Computed values

r2SCAN+rVV10 predicts that (2×1) Ge(100) with H on every dimer atom, one each, plus 4.7 adsorbed HCl per nm² (surface unit cell of 1.28 nm²) (remark: a rebuilt layer, which a real surface needn't reach; from a provisional projection) has a mean H-Ge ICOHP (added H bonded to 1 Ge) of -6.01 eV and a mean H-Ge bond order ICOBI (added H bonded to 1 Ge) of 0.95.